Computed values

| compound | space group | case | functional | ionization energy [eV] |
|---|---|---|---|---|
| BiLiCl2Br2 | Cmmm | two-dimensional (2D) nanosheet, 2L | PBEsol+D3(BJ) | 6.77 |